DFT results

C24H24N2O8 (space group P-1, triclinic) was studied in r2SCAN+rVV10, where its energy offset between the first and second valence bands equals 0.19 eV. Within r2SCAN, Ni6In2AlSn3 (space group Pmm2, orthorhombic) is found to have an atomic volume of 16 Å³/atom. LaY3Te4 (space group Cmmm, orthorhombic) was studied in r2SCAN+rVV10, where its ρ × λ (worst axis) equals 14.0 ×10⁻¹⁶ Ω m². Within r2SCAN, Cu2HgGeSe2S2 (space group C2) is found to have a shortest Cu–S bond length of 2.27 Å, a shortest Ge–S bond length of 2.27 Å, a shortest Ge–Se bond length of 2.39 Å and a shortest Hg–S bond length of 2.60 Å.